Crystal	Space group	Case	Theory	Ionisation energy [eV]
GaInNAs(11-20) surface	R3m, #160	3.8 Å film	PBE	5.4
1T-hafnium diselenide	-	free-standing 2D crystal, 4 layers	PBE+D3(BJ)	5.4